Computed values

Compound	Space group	Case	Functional	Remark	Result
B1 PbS	-	tin substitutional on lead, x_Sn = 3.7%	PBEsol	-	calculated HOMO-LUMO gap 0.140 eV
Ag$_{2}$HgGeSTe$_{3}$	Cm, #8	arsenic substitutional on sulfur, 1 of 4 replaced	N12	-	calculated HOMO-LUMO gap 0.000 eV
CsSn$_{2}$Br$_{5}$	Fmmm, #69	neutral vacant tin site, calculated in a cell of 32 atoms	HSE06	-	calculated HOMO-LUMO gap 1.763 eV
HfSn$_{4}$S$_{3}$Se$_{7}$	P3m1, #156	iron substitutional on tin (site 3 of 4), 1 of 12 replaced	r2SCANh	-	calculated HOMO-LUMO gap 0.000 eV; net magnetic moment of the simulation cell (spin only) 2 Bohr magnetons; highest spin magnetic moment among all atomic sites 2.795 Bohr magnetons
In$_{2}$Ga$_{4}$P$_{3}$Sb$_{3}$	P3m1, #156	neutral vacant indium site (next to 3 P and 1 Sb), calculated in a cell of 48 atoms	HSE06	doubtful: the moment doesn't fit the electron count, so bands are partly filled on this k-mesh	calculated HOMO-LUMO gap 0.000 eV; net magnetic moment of the simulation cell (spin only) 1.5 Bohr magnetons; highest spin magnetic moment among all atomic sites 0.222 Bohr magnetons
Zn$_{5}$S$_{3}$Te$_{2}$	Cm, #8	-	PBEsol	-	calculated HOMO-LUMO gap 0.181 eV
CuSiO$_{3}$	Pmma, #51	boron substitutional on copper, 1 of 8 replaced	HSE06+D3(BJ)	not the ground state	calculated HOMO-LUMO gap 1.449 eV; net magnetic moment of the simulation cell (spin only) 6 Bohr magnetons; highest spin magnetic moment among all atomic sites 0.776 Bohr magnetons
orthorhombic MgSiN$_{2}$	-	gold substitutional on silicon, x_Au = 12.5%	DD-r2SCANH	-	calculated HOMO-LUMO gap 2.540 eV; net magnetic moment of the simulation cell (spin only) 3 Bohr magnetons; highest spin magnetic moment among all atomic sites 0.723 Bohr magnetons
Si$_{5}$Ge$_{4}$Sn	C2, #5	antimony substitutional on tin, x_Sb = 16.7%	HSE06	-	calculated HOMO-LUMO gap 0.000 eV
Cd$_{2}$Zn$_{4}$S$_{3}$Te$_{3}$	P3m1, #156	indium substitutional on cadmium (next to 3 S and 1 Te), 1 of 8 replaced	optPBE-vdW	doubtful: the moment doesn't fit the electron count, so bands are partly filled on this k-mesh	calculated HOMO-LUMO gap 0.000 eV
Zr4S7Se	P3m1	Ta substituting for Zr (site 2 of 4), 1 in 12	PBEsol0	-	calculated HOMO-LUMO gap 0.000 eV
delafossite LaCuO$_{2}$	-	arsenic substitutional on copper, 1 of 8 replaced	HSE06	-	calculated HOMO-LUMO gap 1.553 eV; net magnetic moment of the simulation cell (spin only) 2 Bohr magnetons
InGaSTe	P-6m2, #187	arsenic substitutional on tellurium, 1 of 8 replaced	PBE0	-	calculated HOMO-LUMO gap 0.000 eV
Ag$_{6}$GeSO$_{8}$	I4$_{1}$/amd, #141	-	r2SCAN0	-	calculated HOMO-LUMO gap 1.729 eV
Ba$_{4}$SrAu	P2$_{1}$/m, #11	gallium substitutional on gold, 1 of 4 replaced	r2SCAN+D3(BJ)-ATM	doubtful: the moment doesn't fit the electron count, so bands are partly filled on this k-mesh	calculated HOMO-LUMO gap 0.000 eV
Cd3InAlO6	R3m	neutral H interstitial, 33-atom cell	PBEsol	-	calculated HOMO-LUMO gap 0.000 eV
In$_{2}$GaAlSb$_{4}$	Amm2, #38	zinc substitutional on indium, 1 of 8 replaced	PBEsol	-	calculated HOMO-LUMO gap 0.000 eV
KNdW$_{2}$O$_{8}$	C2/m, #12	neutral vacant oxygen site (site 4 of 5), calculated in a cell of 24 atoms	HSE06	-	calculated HOMO-LUMO gap 1.243 eV; net magnetic moment of the simulation cell (spin only) 6 Bohr magnetons; highest spin magnetic moment among all atomic sites 2.928 Bohr magnetons
Na$_{3}$Mn$_{2}$SbO$_{6}$	C2/m, #12	-	PBEsol	-	calculated HOMO-LUMO gap 0.226 eV
ScRhZn$_{4}$	F-43m, #216	tungsten substitutional on scandium, 1 of 4 replaced	mBEEF	-	calculated HOMO-LUMO gap 0.000 eV
PbSnSTe	P1	-	LDA	-	calculated HOMO-LUMO gap 0.158 eV
Ga$_{7}$P$_{2}$As$_{2}$Sb$_{3}$	Cm, #8	-	PBEsol	-	calculated HOMO-LUMO gap 0.000 eV
TlSe-type InGaTe$_{2}$	I4/mcm, #140	-	SCAN+rVV10	-	calculated HOMO-LUMO gap 0.060 eV
ScInAl$_{2}$N$_{4}$	P3m1, #156	neutral vacant nitrogen site (next to 3 Al and 1 In), calculated in a cell of 32 atoms	HSEsol	-	calculated HOMO-LUMO gap 0.000 eV
NiTa2O6	P42/mnm	Ge substituting for Ni, 1 in 4	BEEF-vdW	-	calculated HOMO-LUMO gap 0.045 eV
Mg$_{6}$Cd$_{15}$SbTe$_{20}$	Cm, #8	-	HSE06	-	calculated HOMO-LUMO gap 0.000 eV
Ge$_{2}$VF$_{8}$	C2/m, #12	-	DD-RSH-CAM	-	calculated HOMO-LUMO gap 4.505 eV; highest spin magnetic moment among all atomic sites 0.872 Bohr magnetons
In$_{6}$AlAs$_{4}$Sb$_{3}$	Cm, #8	lead substitutional on indium (site 3 of 6), 1 of 18 replaced	PBEsol	-	calculated HOMO-LUMO gap 0.000 eV
WZ GaAs	-	bismuth substitutional on gallium, 1 of 18 replaced	BEEF-vdW	-	calculated HOMO-LUMO gap 0.000 eV
Sb$_{4}$Te$_{3}$	C2/m, #12	-	HSE06+D3(BJ)	-	calculated HOMO-LUMO gap 0.039 eV
Ge$_{3}$Si$_{2}$	Imm2, #44	aluminum substitutional on silicon (site 2 of 4), 1 of 20 replaced	HSE06	-	calculated HOMO-LUMO gap 0.000 eV
Bi$_{4}$Ta$_{2}$O$_{11}$	P-1, #2	phosphorus substitutional on oxygen (site 4 of 11), 1 of 22 replaced	r2SCAN+D3(BJ)	-	calculated HOMO-LUMO gap 0.897 eV